HSE06 gives a neutral vacant S site in Ga₂SSe₂ (No. 9) (30 atoms/cell) a calculated max. energy gap near EF of 2.518 eV and a calculated gap between the highest occupied and lowest unoccupied levels of 2.518 eV.

HSE06 gives a neutral Rh-on-Y antisite defect (site 1 of 2) in Ir₂MgRhY₃Zn₂ (No. 38) (vs. pure elements, 36 atoms/cell) (remark: doubtful: it includes the strain energy of another functional's geometry) a formation enthalpy of 2.52 eV.

HSE06 predicts that a neutral Rh-on-Al antisite defect (site 4 of 4) in Al₇Ni₅Rh₂ (No. 10) (28 atoms/cell) has an electronic density of states near the Fermi level (within about 0.4 eV) of 0.347 states/eV per atom.

r2SCAN gives a (110)-cut slab of AuPd₂Zn (~9 Å thick, outermost Au replaced by Mg) a calculated E_gap of 0.00 eV.

LDA+U gives MnNiO₈S₂ (No. 164) a max. atomic spin moment ms of 4.714 μB.

HSE06 predicts that a (110)-oriented surface of Al₂RhRu (No. 225) (8.4 Å slab) has a work function Φ of 4.71 eV.

LDA gives a (100)-oriented surface of NiPdSn (No. 11) (7.7 Å slab) an electronic density of states near the Fermi level (within about 0.2 eV) of 0.634 states/eV per atom.

HSE06 predicts that O-site P in anticotunnite Li₂O (1 in every 16 substituted) has a calculated max. energy gap near EF of 3.969 eV, a calculated gap between the highest occupied and lowest unoccupied levels of 1.668 eV, a M_tot per cell of 1 μB and a max. atomic spin moment ms of 0.409 μB. When undoped Li2O (Fm-3m) is measured, the band gap is 8.0 eV (single crystal).

r2SCAN predicts that a (010)-oriented surface of Ag₅Se₆Sn (No. 12) (5.8 Å slab) has a surface formation energy of 0.48 J/m^2.

PBEsol predicts that a (110)-oriented surface of CuLa₃ (No. 123) (7.7 Å slab) (remark: doubtful) has an electronic density of states near the Fermi level (within about 0.2 eV) of 1.323 states/eV per atom.

PET-OMat-S (machine-learned potential) predicts that the (001) surface of LaCoO3 (Pnma) (10.8 Å film) has a surface formation energy of 0.93 J/m^2.

PBEsol gives IrPt3 (P4/nmm) a V/N of 14.8 Å3/atom.